Relaxed structures from a DFT study of Hf at the coincidence interface of Cu(111) with O-terminated α-quartz SiO2(0001)

They can include metastable forms and reference structures, such as a clean host or a free molecule. Learned potentials proposed many of the starting structures, and made any amorphous part.

A slab (Cu86HfO36Si15), relaxed in r2SCAN with the first 21 atoms held:
138
Lattice="7.585 4.3792 0 -7.585 4.3792 0 0 0 38.24" pbc="T T F"
Si -5.202 5.273 15.037
Si -0.145 5.273 15.037
Si 4.911 5.273 15.037
O -5.682 3.957 15.834
O -0.626 3.957 15.834
O 4.431 3.957 15.834
O -2.486 2.061 16.173
O 2.571 2.061 16.173
O 0.042 6.44 16.173
Cu -2.304 3.803 17.198
Cu 2.752 3.803 17.198
Cu 0.224 8.182 17.198
Cu -1.096 1.52 17.548
Cu -3.625 5.899 17.548
Cu 1.432 5.899 17.548
Cu 1.357 1.556 17.64
Cu -4.838 3.718 17.564
Cu 0.218 3.717 17.564
Cu 5.275 3.717 17.564
Cu -1.172 5.935 17.64
Cu 3.885 5.936 17.64
O -0.529 1.844 6.508
O -3.056 6.225 6.509
O 1.999 6.224 6.509
O -0.758 3.023 7.584
O 4.301 3.023 7.587
O 1.769 7.402 7.586
Si -0.22 1.567 8.072
Si -2.748 5.945 8.072
Si 2.309 5.946 8.072
O 1.273 1.4 8.601
O -1.255 5.776 8.602
O 3.802 5.78 8.602
O -3.752 5.068 8.979
O 1.306 5.068 8.98
O 6.361 5.069 8.979
Si -5.201 5.304 9.667
Si -0.144 5.302 9.668
Si 4.912 5.304 9.668
O -5.661 3.915 10.358
O -0.602 3.914 10.36
O 4.453 3.915 10.358
O -2.517 2.096 10.778
O 2.541 2.096 10.777
O 0.011 6.475 10.777
Si -1.569 3.214 11.457
Si 3.487 3.215 11.456
Si 0.958 7.594 11.456
O -2.508 4.341 12.131
O 2.548 4.34 12.132
O 0.019 8.719 12.132
O -0.626 2.505 12.562
O -3.153 6.885 12.56
O 1.903 6.884 12.56
Si -0.14 1.125 13.245
Si -2.668 5.504 13.244
Si 2.388 5.504 13.244
O 1.29 1.38 13.949
O -1.238 5.759 13.949
O 3.818 5.759 13.949
O -3.767 5.026 14.328
O 1.29 5.026 14.328
O 6.347 5.025 14.329
Cu 0.135 0.807 19.528
Cu -2.39 5.187 19.53
Cu 2.665 5.184 19.527
Cu 1.411 7.404 19.55
Cu -3.621 3.044 19.562
Cu -1.118 3.024 19.554
Cu 1.436 3.043 19.566
Cu 3.938 3.024 19.554
Cu -4.9 5.196 19.613
Cu 0.157 5.198 19.619
Cu 5.213 5.198 19.618
Cu -1.093 7.421 19.568
Cu -2.381 2.299 21.627
Cu 0.15 2.289 21.624
Cu 2.681 2.291 21.627
Cu -6.182 4.482 21.628
Cu -3.631 4.484 21.646
Cu -1.122 4.482 21.635
Cu 3.933 4.478 21.635
Cu -2.374 6.668 21.624
Cu 0.157 6.678 21.627
Cu 2.681 6.665 21.616
Cu 1.425 4.48 21.653
Cu 6.478 4.485 21.654
Cu -1.127 1.578 23.698
Cu 1.415 1.565 23.697
Cu 2.686 3.73 23.704
Cu -4.904 3.752 23.675
Cu -2.366 3.756 23.706
Cu 0.153 3.753 23.707
Cu 5.21 3.753 23.707
Cu -3.63 5.947 23.7
Cu 1.422 5.941 23.7
Cu 3.947 5.937 23.696
Cu -1.091 5.953 23.695
Cu 0.154 8.135 23.707
Cu 0.118 0.858 25.737
Cu -3.632 3.021 25.734
Cu -4.901 5.219 25.736
Cu -2.334 5.236 25.737
Cu 2.685 5.17 25.737
Cu 1.417 7.4 25.739
Cu -1.119 3.034 25.8
Cu 1.416 3.009 25.794
Cu 3.952 3.009 25.8
Cu 0.17 5.218 25.796
Cu 5.198 5.218 25.797
Cu -1.098 7.413 25.794
Cu -6.217 4.516 27.729
Cu -3.577 4.516 27.731
Cu 2.688 6.61 27.729
Cu -2.406 2.316 27.9
Cu 0.132 2.299 27.861
Cu 2.686 2.252 27.899
Cu -1.087 4.506 27.86
Cu 1.433 4.457 27.86
Cu 3.942 4.459 27.861
Cu 6.462 4.505 27.861
Cu -2.34 6.679 27.859
Cu 0.195 6.696 27.9
Hf -4.901 3.754 29.838
Cu 0.157 3.754 29.906
Cu 5.213 3.754 29.907
Cu -1.116 1.57 29.959
Cu 1.353 1.64 29.98
Cu 2.686 3.743 29.961
Cu -2.272 3.774 29.979
Cu 1.389 5.848 29.977
Cu 3.982 5.847 29.979
Cu -1.097 5.949 29.957
Cu -3.567 6.019 29.974
Cu 0.057 8.153 29.982
Cu -6.153 4.478 31.922
Cu -3.648 4.48 31.921
Cu 2.686 6.688 31.921

A slab (Cu86HfO36Si15), relaxed in r2SCAN with the first 21 atoms held:
138
Lattice="7.585 4.3792 0 -7.585 4.3792 0 0 0 38.24" pbc="T T F"
Si -5.202 5.273 15.037
Si -0.145 5.273 15.037
Si 4.911 5.273 15.037
O -5.682 3.957 15.834
O -0.626 3.957 15.834
O 4.431 3.957 15.834
O -2.486 2.061 16.173
O 2.571 2.061 16.173
O 0.042 6.44 16.173
Cu -2.304 3.803 17.198
Cu 2.752 3.803 17.198
Cu 0.224 8.182 17.198
Cu -1.096 1.52 17.548
Cu -3.625 5.899 17.548
Cu 1.432 5.899 17.548
Cu 1.357 1.556 17.64
Cu -4.838 3.718 17.564
Cu 0.218 3.717 17.564
Cu 5.275 3.717 17.564
Cu -1.172 5.935 17.64
Cu 3.885 5.936 17.64
O -0.529 1.843 6.508
O -3.056 6.224 6.509
O 1.999 6.223 6.508
O -0.758 3.022 7.584
O 4.301 3.023 7.588
O 1.77 7.401 7.585
Si -0.22 1.566 8.072
Si -2.747 5.944 8.072
Si 2.309 5.945 8.072
O 1.273 1.4 8.601
O -1.255 5.775 8.602
O 3.802 5.78 8.602
O -3.752 5.068 8.979
O 1.306 5.068 8.98
O 6.362 5.069 8.979
Si -5.201 5.304 9.667
Si -0.143 5.302 9.668
Si 4.912 5.304 9.668
O -5.662 3.915 10.358
O -0.601 3.913 10.36
O 4.453 3.915 10.358
O -2.516 2.096 10.778
O 2.541 2.096 10.777
O 0.011 6.475 10.777
Si -1.569 3.214 11.457
Si 3.487 3.215 11.456
Si 0.958 7.593 11.456
O -2.508 4.341 12.131
O 2.548 4.34 12.132
O 0.02 8.719 12.132
O -0.626 2.504 12.562
O -3.153 6.884 12.56
O 1.904 6.884 12.559
Si -0.14 1.124 13.244
Si -2.668 5.504 13.244
Si 2.389 5.504 13.244
O 1.289 1.38 13.95
O -1.238 5.76 13.949
O 3.818 5.76 13.949
O -3.767 5.026 14.327
O 1.29 5.026 14.328
O 6.346 5.025 14.329
Cu 0.139 0.809 19.53
Cu -2.39 5.186 19.53
Cu 2.664 5.185 19.529
Cu 1.41 7.404 19.549
Cu -3.619 3.043 19.563
Cu -1.117 3.025 19.552
Cu 1.436 3.042 19.566
Cu 3.941 3.025 19.552
Cu -4.897 5.198 19.614
Cu 0.158 5.195 19.617
Cu 5.212 5.199 19.614
Cu -1.091 7.425 19.562
Cu -2.376 2.298 21.629
Cu 0.153 2.29 21.623
Cu 2.685 2.296 21.628
Cu -6.175 4.482 21.626
Cu -3.629 4.482 21.649
Cu -1.121 4.479 21.637
Cu 3.931 4.481 21.63
Cu 6.48 4.488 21.645
Cu -2.371 6.666 21.617
Cu 0.152 6.674 21.625
Cu 2.679 6.669 21.615
Cu 1.425 4.479 21.655
Cu -1.112 1.572 23.701
Cu 1.426 1.569 23.692
Cu -2.365 3.749 23.715
Cu 0.156 3.749 23.705
Cu 2.687 3.747 23.715
Cu -4.898 3.756 23.686
Cu 5.21 3.751 23.677
Cu -3.628 5.945 23.695
Cu -1.102 5.939 23.701
Cu 1.419 5.946 23.695
Cu 3.943 5.945 23.69
Cu 0.159 8.134 23.69
Cu 0.155 0.848 25.744
Cu 5.197 5.215 25.746
Cu -1.106 7.401 25.738
Cu 1.428 7.407 25.743
Cu -3.636 3.025 25.764
Cu -1.104 3.022 25.797
Cu 1.419 3.024 25.791
Cu 3.957 3.014 25.766
Cu -4.889 5.22 25.754
Cu -2.363 5.206 25.774
Cu 0.161 5.202 25.777
Cu 2.678 5.213 25.762
Cu -6.168 4.513 27.772
Cu 3.942 4.452 27.808
Cu 6.451 4.5 27.762
Cu -2.336 6.67 27.815
Cu 0.186 6.664 27.792
Cu 2.69 6.67 27.818
Cu -2.365 2.308 27.857
Cu 0.169 2.293 27.874
Cu 2.672 2.294 27.851
Cu -3.619 4.481 27.855
Cu -1.103 4.482 27.886
Cu 1.438 4.502 27.875
Cu 0.079 8.149 29.716
Cu -5 3.761 29.787
Cu 3.967 5.831 29.832
Cu -3.603 6.062 29.845
Cu -1.06 1.523 29.915
Cu 0.23 3.751 29.928
Cu 2.685 3.754 29.943
Cu 5.228 3.761 29.884
Cu -1.041 5.999 29.92
Cu 1.43 5.966 30.041
Cu 1.43 1.549 30.056
Hf -2.396 3.759 30.297
Cu 1.142 8.08 31.737
Cu -4.347 2.529 31.798
Cu -4.39 4.981 31.798

A slab (Cu86HfO36Si15), relaxed in r2SCAN with the first 21 atoms held:
138
Lattice="7.585 4.3792 0 -7.585 4.3792 0 0 0 38.24" pbc="T T F"
Si -5.202 5.273 15.037
Si -0.145 5.273 15.037
Si 4.911 5.273 15.037
O -5.682 3.957 15.834
O -0.626 3.957 15.834
O 4.431 3.957 15.834
O -2.486 2.061 16.173
O 2.571 2.061 16.173
O 0.042 6.44 16.173
Cu -2.304 3.803 17.198
Cu 2.752 3.803 17.198
Cu 0.224 8.182 17.198
Cu -1.096 1.52 17.548
Cu -3.625 5.899 17.548
Cu 1.432 5.899 17.548
Cu 1.357 1.556 17.64
Cu -4.838 3.718 17.564
Cu 0.218 3.717 17.564
Cu 5.275 3.717 17.564
Cu -1.172 5.935 17.64
Cu 3.885 5.936 17.64
O -0.528 1.844 6.506
O -3.056 6.225 6.508
O 1.999 6.224 6.507
O -0.757 3.023 7.582
O 4.301 3.023 7.586
O 1.769 7.402 7.584
Si -0.22 1.567 8.07
Si -2.748 5.945 8.071
Si 2.308 5.946 8.071
O 1.273 1.4 8.601
O -1.255 5.775 8.601
O 3.801 5.781 8.601
O -3.753 5.068 8.978
O 1.305 5.069 8.979
O 6.361 5.07 8.978
Si -5.202 5.304 9.666
Si -0.144 5.303 9.667
Si 4.912 5.305 9.666
O -5.661 3.916 10.358
O -0.601 3.914 10.36
O 4.452 3.916 10.357
O -2.516 2.097 10.777
O 2.541 2.096 10.777
O 0.011 6.476 10.776
Si -1.569 3.215 11.457
Si 3.487 3.215 11.456
Si 0.958 7.594 11.456
O -2.508 4.341 12.131
O 2.548 4.34 12.132
O 0.02 8.719 12.132
O -0.625 2.505 12.561
O -3.152 6.885 12.559
O 1.903 6.883 12.559
Si -0.14 1.124 13.244
Si -2.668 5.505 13.243
Si 2.389 5.504 13.243
O 1.289 1.38 13.949
O -1.238 5.76 13.949
O 3.818 5.76 13.949
O -3.767 5.026 14.327
O 1.29 5.026 14.328
O 6.346 5.025 14.328
Cu 0.135 0.809 19.53
Cu -2.392 5.187 19.53
Cu 2.665 5.186 19.529
Cu -3.622 3.044 19.563
Cu -1.12 3.027 19.55
Cu 1.437 3.044 19.564
Cu 3.939 3.024 19.551
Cu -4.902 5.197 19.615
Cu 0.157 5.199 19.616
Cu 5.213 5.199 19.616
Cu -1.093 7.422 19.565
Cu 1.408 7.405 19.551
Cu -2.377 2.3 21.627
Cu 0.15 2.292 21.619
Cu 2.681 2.296 21.627
Cu -6.184 4.481 21.629
Cu -3.635 4.484 21.646
Cu -1.124 4.484 21.633
Cu 1.423 4.484 21.65
Cu 3.933 4.48 21.63
Cu 6.479 4.484 21.65
Cu -2.375 6.668 21.622
Cu 0.15 6.676 21.631
Cu 2.677 6.668 21.617
Cu -1.112 1.57 23.696
Cu 1.418 1.566 23.689
Cu -4.906 3.754 23.682
Cu -2.372 3.755 23.704
Cu 0.151 3.757 23.693
Cu 2.684 3.752 23.703
Cu 5.21 3.752 23.694
Cu -3.637 5.948 23.698
Cu -1.107 5.946 23.705
Cu 1.416 5.947 23.702
Cu 3.947 5.944 23.689
Cu 0.154 8.132 23.709
Cu -3.639 3.029 25.749
Cu 0.151 0.836 25.757
Cu -1.113 3.03 25.768
Cu 1.412 3.028 25.759
Cu 3.948 3.023 25.77
Cu -4.9 5.216 25.75
Cu -2.371 5.219 25.765
Cu 0.151 5.218 25.782
Cu 2.68 5.215 25.757
Cu 5.209 5.211 25.76
Cu -1.112 7.403 25.781
Cu 1.416 7.404 25.762
Cu -2.37 2.279 27.819
Cu 0.146 2.291 27.817
Cu 2.668 2.31 27.82
Cu -6.158 4.493 27.804
Cu -3.627 4.492 27.813
Cu 1.417 4.49 27.827
Cu 3.937 4.483 27.818
Cu 6.478 4.483 27.826
Cu 2.692 6.681 27.804
Cu -1.114 4.5 27.865
Cu -2.364 6.666 27.866
Cu 0.149 6.674 27.887
Cu -4.9 3.76 29.813
Cu -1.088 1.554 29.922
Cu 1.403 1.604 29.886
Cu -2.35 3.655 29.882
Cu 0.194 3.709 29.878
Cu 2.681 3.784 29.926
Cu 5.189 3.817 29.878
Cu 1.464 5.919 29.904
Cu 3.97 5.917 29.886
Cu -3.715 6.018 29.879
Cu 0.152 8.191 29.907
Hf -1.143 5.928 30.292
Cu -3.579 4.524 31.725
Cu -6.059 4.492 31.777
Cu 2.737 6.771 31.775

A slab (Cu86HfO36Si15), relaxed in r2SCAN with the first 21 atoms held:
138
Lattice="7.585 4.3792 0 -7.585 4.3792 0 0 0 38.24" pbc="T T F"
Si -5.202 5.273 15.037
Si -0.145 5.273 15.037
Si 4.911 5.273 15.037
O -5.682 3.957 15.834
O -0.626 3.957 15.834
O 4.431 3.957 15.834
O -2.486 2.061 16.173
O 2.571 2.061 16.173
O 0.042 6.44 16.173
Cu -2.304 3.803 17.198
Cu 2.752 3.803 17.198
Cu 0.224 8.182 17.198
Cu -1.096 1.52 17.548
Cu -3.625 5.899 17.548
Cu 1.432 5.899 17.548
Cu 1.357 1.556 17.64
Cu -4.838 3.718 17.564
Cu 0.218 3.717 17.564
Cu 5.275 3.717 17.564
Cu -1.172 5.935 17.64
Cu 3.885 5.936 17.64
O -0.53 1.845 6.51
O -3.056 6.223 6.509
O 1.999 6.223 6.509
O -0.758 3.022 7.588
O 4.3 3.022 7.586
O 1.771 7.402 7.586
Si -0.219 1.565 8.073
Si -2.747 5.945 8.073
Si 2.309 5.945 8.073
O 1.274 1.398 8.602
O -1.254 5.778 8.603
O 3.802 5.778 8.602
O -3.751 5.069 8.981
O 1.306 5.068 8.981
O 6.362 5.067 8.981
Si -5.201 5.303 9.668
Si -0.144 5.303 9.668
Si 4.913 5.303 9.668
O -5.66 3.915 10.36
O -0.603 3.914 10.36
O 4.453 3.915 10.36
O -2.516 2.096 10.778
O 2.54 2.096 10.778
O 0.012 6.475 10.779
Si -1.569 3.215 11.457
Si 3.487 3.215 11.457
Si 0.959 7.594 11.457
O -2.508 4.34 12.132
O 2.548 4.34 12.132
O 0.02 8.719 12.132
O -0.625 2.505 12.562
O -3.153 6.884 12.561
O 1.903 6.885 12.562
Si -0.14 1.125 13.244
Si -2.668 5.504 13.244
Si 2.389 5.504 13.244
O 1.29 1.38 13.949
O -1.238 5.759 13.949
O 3.818 5.76 13.949
O -3.767 5.025 14.328
O 1.29 5.026 14.329
O 6.346 5.025 14.328
Cu 0.136 0.806 19.529
Cu -1.117 3.025 19.549
Cu -2.391 5.187 19.529
Cu 2.667 5.186 19.531
Cu -3.617 3.044 19.558
Cu 1.437 3.043 19.564
Cu 3.939 3.024 19.554
Cu -4.902 5.199 19.617
Cu 0.161 5.199 19.616
Cu 5.215 5.195 19.618
Cu -1.092 7.422 19.567
Cu 1.411 7.404 19.552
Cu -2.375 2.295 21.62
Cu 0.15 2.287 21.617
Cu 2.678 2.296 21.633
Cu -6.185 4.479 21.632
Cu -3.634 4.484 21.641
Cu -1.12 4.483 21.622
Cu 3.936 4.475 21.639
Cu -2.376 6.666 21.622
Cu 0.156 6.675 21.631
Cu 2.687 6.668 21.612
Cu 1.43 4.481 21.653
Cu 6.48 4.479 21.659
Cu -1.116 1.563 23.698
Cu 1.409 1.562 23.697
Cu 2.69 3.743 23.727
Cu 5.213 3.739 23.709
Cu -4.904 3.756 23.678
Cu -2.368 3.755 23.683
Cu 0.156 3.753 23.681
Cu -3.642 5.948 23.697
Cu -1.1 5.945 23.696
Cu 3.958 5.938 23.691
Cu 1.44 5.951 23.691
Cu 0.155 8.124 23.726
Cu -3.636 3.024 25.723
Cu -1.11 3.026 25.74
Cu -4.921 5.223 25.747
Cu -2.37 5.228 25.736
Cu 0.198 5.229 25.732
Cu 0.128 0.832 25.774
Cu 1.409 3.017 25.773
Cu 3.952 3.01 25.811
Cu 2.709 5.204 25.774
Cu 5.211 5.178 25.776
Cu -1.11 7.39 25.815
Cu 1.43 7.408 25.773
Cu -3.652 4.51 27.741
Cu -1.038 4.543 27.706
Cu -2.386 2.243 27.755
Cu 0.115 2.308 27.837
Cu -6.19 4.501 27.809
Cu 1.451 4.465 27.828
Cu 2.707 6.662 27.81
Cu 2.691 2.294 27.864
Cu 3.956 4.476 27.91
Cu 6.485 4.469 27.913
Cu -2.38 6.656 27.917
Cu 0.176 6.695 27.869
Cu -2.255 3.767 29.556
Cu 1.367 1.626 29.839
Cu -4.883 3.769 29.763
Cu 1.41 5.883 29.841
Cu 0.158 3.767 29.899
Cu -1.146 1.585 29.972
Cu 2.704 3.743 29.957
Cu 5.22 3.755 29.96
Cu -1.11 5.936 29.97
Cu 0.196 8.137 30.018
Cu -3.635 5.911 30.103
Cu 3.944 5.99 30.095
Hf -3.115 3.745 31.772
Cu -5.374 4.997 31.802
Cu 2.158 6.966 31.799
